{"compound": "elpasolite Cs2NaLuBr6", "method": "G0W0 with spin-orbit coupling", "calculated band gap [eV]": 7.1}
{"compound": "MgGa2S4", "space_group": "P-3m1", "method": "r2SCAN+rVV10", "calculated band gap [eV]": 1.7}
{"compound": "FeOsCl8", "space_group": "Immm, no. 71", "method": "r²SCAN", "magnetisation μ0M in r2SCAN [T]": 0.00}
{"compound": "NaCo2In9", "space_group": "P6/mmm, no. 191", "method": "r²SCAN", "density [g/cm³]": 7.04, "energy above competing phases [meV/atom]": 11, "cohesive energy [eV/atom]": 2.74, "states at Fermi level [per eV per atom]": 0.21}
{"compound": "MnCrO4", "space_group": "Cmmm", "system": "element: Cr", "method": "PBEsol+U+V (U and V by linear response)", "largest moment of an atom by PBEsol+U+V [μB]": 2.81}
{"compound": "U3Rh3Sb4", "space_group": "I-43d", "method": "GGA-PBE", "density [g/cm³]": 11.31, "energy above competing phases [meV/atom]": -47, "cohesive energy [eV/atom]": 5.20, "states at Fermi level [per eV per atom]": 1.78}
{"compound": "LiCr2F6", "space_group": "P42nm", "method": "r2SCAN+U", "density [g/cm³]": 3.66}
{"compound": "ThCo4Ni4BeSi4", "space_group": "I4/mcm, no. 140", "method": "r²SCAN", "remark": "the magnetic order is undecided", "largest atomic moment [μB]": 0.80, "magnetisation [T]": 0.21, "size of the spin polarisation at Fermi level [%]": 31}